Simulation summary

crystal; space group; case; functional; remark; result
tetragonal Th2NBiO; #119; N-site S (SN), 1 out of 5; hybrid DFT (HSE06); -; "calculated largest spacing between adjacent energy levels near the Fermi level 0.722 eV; calculated ε(lowest unoccupied) − ε(highest occupied) 0.000 eV"
monoclinic InGaAl2O6; #15; -; MACE-MPA-0+D3(BJ) (machine-learned potential); without LO-TO splitting; top zone-centre optical mode 844 cm-1
monoclinic GeCu2O4; #15; Ge-site Sn (SnGe), 1 out of 4; hybrid DFT (HSE06); doubtful: it includes the strain energy of another functional's geometry; substitution energy 0.9 eV
trigonal Ti2TaB6; #162; neutral H in an interstitial position (H_i), 27 atoms per supercell; DFT (r2SCAN); -; density of states within about 0.4 eV of the Fermi energy 0.220 states/eV per atom
monoclinic ordered Cd0.75Zn0.25Se; #6; Cd-site Au (AuCd) (site 1 of 3), 1 out of 12; DFT (r2SCAN); -; "lattice parameter a 6.988 Å; b lattice parameter 4.193 Å; unit cell dimension c 7.372 Å; average distance from the dopant site to its 4 nearest neighbors 2.579 Å; ΔV_atom/V_atom -0.809 %"
LaGaSe2; Cmcm; (110) surface, 8.2 Å film; DFT (PBEsol); -; surface energy γ 0.6 J/m2
Fe2CoNi2; R-3m; (10-11) surface, 4.3 Å film; EAM (force field); -; surface energy γ 1.9 J/m2
trigonal Pd3Ni3GeSi2; #157; -; DFT (PBEsol); -; "lattice parameter a 6.106 Å; unit cell dimension c 3.517 Å"
orthorhombic SrSbO2Cl(100); #63; film thickness 8.5 Å; DFT (PBEsol); -; calculated Eg 1.8 eV
tetragonal BaMoFeP2(100); #119; film thickness 5.8 Å; DFT (PBEsol); -; E_vac − EF 3.7 eV
orthorhombic Ga3AlPAs3; #25; Al-site Zn (ZnAl), 1 out of 4; BEEF-vdW; -; "calculated largest spacing between adjacent energy levels near the Fermi level 1.046 eV; calculated ε(lowest unoccupied) − ε(highest occupied) 0.000 eV"
TiMoC; -; (11-20) film, about 8 Å thick, with Hf for the outermost Ti; DFT (PBEsol); -; density of states within about 0.2 eV of the Fermi energy 0.786 states/eV per atom